DFT results

C3H3BrN2O3 in P2_1/m, (100) in-plane biaxial strain of +0.5%
functional: HSEsol
theoretical band gap: 4.29 eV

Zn8S5Se2Te in P3m1
functional: LAK
E_onset (α = 10 μm⁻¹): 3.831 eV
R(589 nm): 18.60 %
589 nm refractive index: 2.517
589 nm extinction coefficient: 0.006
193 nm refractive index: 2.774
193 nm extinction coefficient: 2.095

PdAgZnGa in F-43m
functional: PET-OMat-S (machine-learned potential)
cell volume per atom: 15.6 Å^3/atom

Ag5Zn3 in P4/mmm
functional: SOGGA11
mean density of states in a window of roughly ±0.2 eV centred on E_F: 0.276 states/eV per atom

Pd2AuTe6 in P-31m, (0001) in-plane biaxial strain of +1.2%
functional: DFT (r2SCAN)
mean density of states in a window of roughly ±0.2 eV centred on E_F: 0.509 states/eV per atom
elastic strain energy: 2.503 meV/atom
average in-plane normal stress (+ tensile, − compressive): 1.346 GPa

CdZn2HgS4 in I-4
functional: sX-LDA
theoretical band gap: 1.78 eV

Pd5Cu3 in C2/m
functional: DFT (PBEsol)
mean density of states in a window of roughly ±0.4 eV centred on E_F: 1.255 states/eV per atom
total energy with respect to the P4/mmm structure: 85.34 meV/atom

Sn3Zn2SeTe4 in R3m
functional: DFT (r2SCAN)
mean density of states in a window of roughly ±0.2 eV centred on E_F: 0.119 states/eV per atom

Sc2Y2GaN5 in R-3m
functional: DFT (PBEsol)
bulk modulus B: 191 GPa

Ti4AlC2O in P-6m2
functional: hybrid DFT (HSE06)
wavenumber of the lowest-lying optical phonon at the Brillouin zone centre (negative if imaginary): 106.8 cm⁻¹

BSe in R-3m, at 3 GPa
functional: DFT (LDA)
theoretical band gap: 1.66 eV

YLuSb in P4/nmm, in the YScSb lattice
functional: DFT (r2SCAN)
mean NN distance: 3.061 angstrom
average distance from the Lu site to its 8 nearest neighbors: 3.101 angstrom

PdZrF6 in R-3
functional: LDA (VWN)
mean density of states in a window of roughly ±0.2 eV centred on E_F: 1.034 states/eV per atom

SrCaMg4O6 in C2/m, +1.5% (001) biaxial strain, out-of-plane dimension fixed
functional: hybrid DFT (HSE06)
theoretical minimum vertical band gap: 4.812 eV
elastic strain energy: 4.900 meV/atom
average in-plane normal stress (+ tensile, − compressive): 4.604 GPa

NbAu2 in P6/mmm, (11-20) in-plane biaxial strain of -4.5%
functional: WC
remark: doubtful
average v_F: 5.575 10⁵ m/s

Ti5Mo in P-3m1
functional: hybrid DFT (HSE06)
mean density of states in a window of roughly ±0.2 eV centred on E_F: 1.181 states/eV per atom